Simulation summary

isolated neutral Al–Rb atom pair, lowest-energy state found, zero impact parameter, as a function of c.m. collision energy
functional: scalar-relativistic LDA
remark: not checked against measurements
minimum approach distance at an energy of 1 eV: 2.268 Å
minimum approach distance at an energy of 3 eV: 2.000 Å
minimum approach distance at an energy of 10 eV: 1.647 Å
minimum approach distance at an energy of 30 eV: 1.338 Å
minimum approach distance at an energy of 100 eV: 1.007 Å
minimum approach distance at an energy of 300 eV: 0.726 Å

gaseous MnMe⁻, sextet, anion of: methylmanganese
functional: ωB97X-D3(BJ)
vibrational zero-point energy: 0.882 eV
ω_min (harmonic): 332 1/cm
max. harmonic vib. freq.: 3042 1/cm

amorphous HfO2 between TaN(001) electrodes with 4.8 more O per nm², Ta atom (bonded to 6 N at 2.14 to 2.32 Å and 1 Ta at 2.75 Å; 2.3 Å into the electrode from the electrode's outer plane) in a stack
functional: PBEsol ΔSCF on r2SCAN geometries
remark: atoms' shifts narrowly missed their lab check; one small model of the interface; the stack has a lower, rebuilt form
Ta 4f core-level shift relative to the free TaF5 molecule (solid BE from E_F, molecular BE from E_vac): -11.49 eV
Ta 4f binding energy shift relative to the average peak position in the electrode interior: -0.10 eV
initial-state component of the tantalum 4f chemical shift from the mean peak position inside the electrode: -0.21 eV
Ta 4f ΔBE (screening contribution, vs. electrode-interior average): 0.11 eV

clean W(110) surface, surface W atom (bonded to H and 10 W, and to S of the adsorbate; 0.1 Å above the adsorbate-free surface's top heavy atom) beside reacted PhSH (split into C6H5S (on W) and H (on W)), surface coverage 0.88 nm⁻²
functional: r2SCAN on r2SCAN+rVV10 geometries
remark: other products may be lower
Q_Bader of W (ground state): 0.28 e
net Bader charge of the core-ionized tungsten atom, core-hole charge included: -0.30 e

clean TiN(100), ordered monolayer of the thiol C4H10S (R-SH → RS* + ½ H2, R = butyl), grafting density 3.74 molecules/nm², 1 per simulation cell
functional: r2SCAN+rVV10 on rev-vdW-DF2 geometries
remark: this kind of calculation missed its lab check; such changes were mostly too negative
work function change upon coating: 1.05 eV

N on O's site in amorphous In-Zn oxide (In:Zn = 1:2), at an O site originally bonded to Zn at 1.96 Å, Zn at 2.03 Å, In at 2.06 Å, In at 2.46 Å
functional: HISS
remark: a learned potential made the glass; not checked against measurements, and a related check on crystals missed; one site in one model
ΔE for filling V_O with ½N2 (q = 0 → -1, E_F = E_CBM, negative if favorable): 0.95 eV
ΔE for filling V_O with ½N2 (q = +2 → -1, E_F = E_CBM, negative if favorable): -1.63 eV

a-SiO2 slab with 4.1 surface OH per nm², reaction O-H* + Al(iBu)3 → O-Al(iBu)2* + isobutane (Al(iBu)3 = triisobutylaluminium), supercell area 1.45 nm², p_gas = 10 Pa
functional: transition-state theory on r2SCAN+rVV10
remark: this method missed its lab check on sticking probabilities; one patch of a glass that a learned potential made; the reference surface relaxed to a lower form; the slab has a lower form
log k_b (base 10, backward reaction, s⁻¹) at 250 °C: -4.7
log10 of the reactive uptake coefficient at 250 °C: 0.0

In-Ga-Zn oxide (amorphous, 2:1:1 metal atomic ratio), Ga atom (bonded to 4 O; 3.77 Å from the defect) at interstitial H (charge -1; as H on metal; nearest metals Zn at 1.7 Å, Zn at 1.7 Å, In at 2.5 Å, Ga at 3.0 Å and Zn at 3.2 Å)
functional: DFT (r2SCAN)
remark: not checked against measurements; a learned potential made the glass; usually not the lowest form at this charge; without the cell's charged background, about 0.2 eV higher per unit of positive charge; with the core hole its sign may differ
initial-state contribution to the Ga 1s binding energy shift from the average over Ga atoms in the defect-free film: 0.07 eV
defect-induced initial-state shift in the Ga 1s binding energy of the same atom: -0.06 eV

an isolated pair of neutral He and In atoms, lowest electronic state found, relative to the separate atoms
functional: scalar-relativistic r2SCAN
remark: not checked against measurements
two-body interaction energy at 0.3 Å separation: 863.0 eV
two-body interaction energy at 0.35 Å separation: 595.0 eV
two-body interaction energy at 0.4 Å separation: 420.0 eV
two-body interaction energy at 0.45 Å separation: 304.0 eV
two-body interaction energy at 0.5 Å separation: 225.7 eV
two-body interaction energy at 0.6 Å separation: 133.0 eV

Si(100)-(2×1), with one OH and one H on each dimer, and every OH on the same side of the row, N atom (in N2, which has no bond to the surface; bonded to N; one of 2 alike) of reacted N2O (split into N2 (with no bond to the surface) and O (on Si)), coverage 0.85 per nm²
functional: HSE06 ΔSCF on r2SCAN+rVV10 geometries
remark: not checked against measurements; other products may be lower; less sure, as electrons probably drifted into a level that the hole pulls down; a charge-transfer final state, so the main line may lie higher
N 1s CLS vs. N-bonded N in gas-phase N2O: -2.39 eV

an isolated pair of neutral P and Ge atoms, lowest electronic state found, head-on collision, by centre-of-mass energy
functional: scalar-relativistic LDA
remark: not checked against measurements
minimum approach distance at an energy of 1 eV: 1.565 Å
minimum approach distance at an energy of 3 eV: 1.511 Å
minimum approach distance at an energy of 10 eV: 1.383 Å
minimum approach distance at an energy of 30 eV: 1.190 Å
minimum approach distance at an energy of 100 eV: 0.922 Å
minimum approach distance at an energy of 300 eV: 0.700 Å

hydrogen interstitial (H_i) in a-InGaZnO4 quenched at a rate of 270 K/ps, electron chemical potential at the CBM, ½H2 as the reservoir
functional: HISS
remark: a learned potential made the glass; the activation energy is too high, to judge by measurements
sample-to-sample standard deviation of the sum of the lowest formation energy and the long-range migration barrier, charge state +1: 0.16 eV